low-density non-crystalline InGaZnO4 (mass density 5.53 g/cm³), O atom (neighbours Zn at 1.95 Å (which has 4 O), In at 2.17 Å (3 O), In at 2.19 Å (5 O), In at 2.25 Å (5 O); 2.82 Å from the defect) at an O vacancy holding one H (charge 0; as H on metal; the missing O was bonded to 4 In; nearest metals In at 2.2 Å, In at 2.3 Å, In at 2.6 Å, In at 2.7 Å and Ga at 3.6 Å)
functional: LAK on r2SCAN geometries
remark: not checked against measurements; a learned potential made the glass; this form is never the stable one in HSE06
isotropic hyperfine interaction constant of the ¹⁷O nucleus: -94.0 MHz
¹⁷O hyperfine principal value (smallest in magnitude): -77.0 MHz
¹⁷O hyperfine coupling Ayy (intermediate-magnitude principal value): -77.0 MHz
¹⁷O hyperfine coupling Azz (largest-magnitude principal value): -127 MHz